Q: What does r2SCAN+rVV10 with HSE06 band edges give for a film of Cc Cu2SiS3(010) on Pn-3m Cu2O(110)?
A: The barrier height for holes going from the film to the substrate is -0.0113 eV and the barrier height for electrons going from the substrate to the film is 0.543 eV.

Q: What does r2SCAN+rVV10 give for the F-43m CdTe(110)/Pbam Ca2SnO4(101) interface?
A: The separation work is 0.645 J/m2, the minimum distance across the interface d_min is 2.19 angstrom and the interfacial dipole shift is 1.07 eV.